Computed values

Crystal	Space group	Case	Theory	Remark	Result	expt.
GeSi3	P3m1	neutral germanium monovacancy (next to 1 Ge and 3 Si), supercell of 36 atoms	PBE	doubtful	net spin magnetization integrated over the cell 0.317 Bohr magnetons; largest local spin magnetic moment μ_spin 0.024 Bohr magnetons	-
GaAl3N4	P3m1	(11-20) surface, 7.9 Å thick film	PBE+D3	-	electron affinity 3.32 eV	-
Mo3ReS8	Pmm2	Se substituting for S (site 1 of 4), 1 in 16	PBE	doubtful: it includes the strain energy of another functional's geometry	substitution energy E_sub 0.28 eV	-
bismuth arsenide	R3m	neutral interstitial boron, supercell of 32 atoms	LAK	-	calculated gap between the highest occupied and lowest unoccupied levels 0.000 eV	-
ScInSi2O7	C2	-	PBEsol	-	V/N 11.8 Å³/atom	-
zinc-blende GaSb	F-43m	(110) surface, 6.4 Å film	PBE+D3(BJ)	-	work function 4.60 eV	work function 4.76 eV (single crystal, (110) face, p-type)
Ta2TiC3	P-3m1	(10-10) surface, 10.8 Å thick film	r2SCAN	-	density of states within about 0.2 eV of the Fermi energy 0.285 states/eV per atom	-
WMoSe2Te2	P3m1	Cl substituting for Se (next to 3 Mo), 1 in 8	PBEsol	doubtful: it includes the strain energy of another functional's geometry	substitution energy E_sub 0.60 eV	-
TiOsP	P31m	neutral osmium monovacancy, supercell of 27 atoms	PBE	-	density of states within about 0.4 eV of the Fermi energy 0.609 states/eV per atom	-
NbW3S8	Pmm2	As substituting for S (site 3 of 4), 1 in 16	PBE+D3(BJ)	-	density of states within about 0.4 eV of the Fermi energy 0.293 states/eV per atom	-
yttrium cobaltite	R-3c	(11-20) surface, 10.7 Å thick film	PBEsol	doubtful: the gap is so narrow that the bands may be crossed or inverted	calculated bandgap 0.09 eV	-
gamma-stannous fluoride	-	(001) surface, 8.2 Å thick film	LDA	doubtful: it includes the strain energy of another functional's geometry	surface energy σ 0.44 J/m²	-
B3 aluminum arsenide	-	-	PBE+D3	-	calculated bandgap 1.53 eV	band gap 2.16 eV (approximate)
mercury selenide	I-4m2	neutral mercury monovacancy, 32-atom simulation cell, -0.75% equibiaxial strain parallel to (001)	PBEsol	-	mean radial displacement of the defect's first coordination shell (positive outward) -0.274 Å; greatest distance moved by any host atom 0.274 Å	-
In2BAs3	Imm2	(100) surface, 5.9 Å thick film	PBEsol	-	ionisation energy 4.84 eV	-
GaIn2NAs2	I-4m2	(100) surface, 4.0 Å film	PBE	-	ionisation energy 4.58 eV	-
Ga5AlAs6	P3m1	indium incorporated on the gallium sublattice (site 3 of 5), 1/15 substitution	HSE06@PBE	-	calculated largest Eg near the Fermi energy 1.231 eV; calculated gap between the highest occupied and lowest unoccupied levels 1.231 eV	-
TaGa2Al	-	(100)-oriented film, ca. 8 Å thick, outermost aluminum exchanged for indium	PBEsol	-	density of states within about 0.2 eV of the Fermi energy 0.537 states/eV per atom	-
Pt4SSe7	-	free-standing 2D crystal	PBE	doubtful	ionisation energy 5.71 eV	-
NbWSe2Te2	P-6m2	tantalum incorporated on the tungsten sublattice, 1/4 substitution	r²SCAN+rVV10	doubtful: it includes the strain energy of another functional's geometry	substitution energy E_sub -0.79 eV	-
cuprous oxide	Pn-3m	(111) surface, 7.5 Å thick film	HSE03	-	calculated minimum direct band gap 1.643 eV	bulk Cu2O (Pn-3m): band gap 2.1 eV (direct)
ThFe2CSi	Cmcm	(100) surface, 7.7 Å film	MACE-MPA-0 (machine-learned potential)	-	surface energy σ 1.81 J/m²	-
W2MoSi6	C222	-	LAK	doubtful: it includes the strain energy of another functional's geometry	formation enthalpy -0.19 eV per atom	-
Zr2CN	R-3m	(11-20) surface, 9.9 Å film	rVV10	-	calculated bandgap 0.00 eV	-